Computed values

According to r²SCAN, BaLaC$_4$ (barium lanthanum carbide) (I4$_1$/amd, tetragonal) has a least plasma energy over polarisations of 3.05 eV, a ratio of the second-greatest to the greatest of the three principal plasma energies of 1, a share of sunlight that a flat surface absorbs of 55 %, a transmittance of daylight through a film 200 nm thick of 15 %, a plasmonic quality −ε1/ε2 at 555 nm of 0.00 and a reflectance at 555 nm of 7 %.
At the r²SCAN level, intermetallic Li$_5$Sn$_2$Bi (P4/nmm, tetragonal) (wavelength: 1550, thickness: 10) shows a least plasma energy over polarisations of 1.25 eV, a ratio of the second-greatest to the greatest of the three principal plasma energies of 1, a reflectance at 1550 nm of 74 %, a plasmonic quality −ε1/ε2 at 1550 nm of 0.94, a lightness L* of 82 and a redness a* of 1.
According to r²SCAN, Sn$_4$O$_7$F (Imm2, orthorhombic) has a least plasma energy over polarisations of 3.02 eV, a ratio of the second-greatest to the greatest of the three principal plasma energies of 0.94, a share of sunlight that a flat surface absorbs of 60 %, a transmittance of daylight through a film 10 nm thick of 97 %, a plasmonic quality −ε1/ε2 at 633 nm of 0.00 and a reflectance at 633 nm of 2 %.
According to r²SCAN, LiHfS$_2$ (lithium hafnium sulfide) (P6$_3$/mmc, hexagonal) (wavelength: 633, thickness: 10) has a least plasma energy over polarisations of 1.25 eV, a ratio of the second-greatest to the greatest of the three principal plasma energies of 1, a width of the clear window above the lowest plasmon of 1.03 eV, a reflectance at 633 nm of 21 %, a plasmonic quality −ε1/ε2 at 633 nm of 0.00 and a lightness L* of 58.